Calculated properties

## Sc5SbSe5 [C2/m]
r²SCAN results
g(E_F): 0.37 per eV per atom

## intermetallic SrPd2Al3 [Cmcm]
r²SCAN results
g(E_F): 0.41 per eV per atom

## intermetallic Na6Au2Ga [R-3m]
r²SCAN results
g(E_F): 0.43 per eV per atom

## intermetallic MoPt14Cu [P4/mmm]
r²SCAN results
g(E_F): 1.16 per eV per atom

## Np3Rh4P4 (neptunium rhodium phosphide) [Immm]
r²SCAN results
g(E_F): 0.54 per eV per atom

## BaPd4CuSb2 (barium palladium copper antimonide) [R-3m]
r²SCAN results
g(E_F): 0.60 per eV per atom

## intermetallic La2Pt2Ag3 [C2/m]
r²SCAN results
g(E_F): 0.44 per eV per atom

## intermetallic Sc6RhIn3 [P2_1/m]
r²SCAN results
g(E_F): 0.60 per eV per atom